Within r2SCAN+rVV10, Pm-3m LaSn3(110) on P4/mbm V3B2(201) is found to have a work of separation of 2.34 J/m², a shortest distance across of 2.32 Å and a contact potential of -0.32 eV.

the AlSb₀.₈₇₅As₀.₁₂₅/Ga₀.₉₃₇₅Al₀.₀₆₂₅Sb interface, coherently strained to (001)-oriented Al₀.₁₂₅Ga₀.₈₇₅Sb was studied in HSE06 + SOC, where its electron barrier from the first layer into the second equals -0.393 eV, its hole barrier from the first layer into the second equals -0.475 eV, its computed first layer's gap equals 1.499 eV and its computed second layer's gap equals 0.631 eV.

the single-layer MoTe₂/Al(111) interface was studied in r2SCAN+rVV10 with HSE06 band edges (remark: this method failed a lab check: a barrier's change between two contacts, against spectra), where its electron barrier equals 0.448 eV and its hole barrier equals 0.928 eV.

Within r2SCAN+rVV10, Pca2₁ HfO₂(100) covered by P6/mmm ZrB₂(112̄0) is found to have a shortest distance across of 2.03 Å and an interface dipole of -0.84 eV.

Cmcm MgTi₂O₅(001) with a C2/c Pd₅B₂(100) overlayer was studied in r2SCAN+rVV10 with HSE06 band edges (remark: this method failed a lab check: a barrier's change between two metals on one substrate), where its electron barrier equals 1.07 eV and its hole barrier equals 3.38 eV.

Within r2SCAN+rVV10, NiAl(110) on Zr-terminated Zr₂SnC(0001) is found to have a work of separation of 3.81 J/m², a work of adhesion (at most twice the metal's surface energy) of 3.81 J/m², a contact angle of 25 degrees and a spacing of 2.40 Å.

Within r2SCAN+rVV10, P4mm PbTiO₃(100) covered by Cmcm TiSi₂(010) (remark: this method failed a lab check: work of separation) is found to have a work of separation of 2.00 J/m².

Pm-3m SmRh(100) on Fm-3m BaTe(100) was studied in r2SCAN+rVV10 with HSE06 band edges (remark: this method failed a lab check: a barrier's change between two metals on one substrate; 4f levels left out), where its electron barrier equals 0.47 eV and its hole barrier equals 1.57 eV.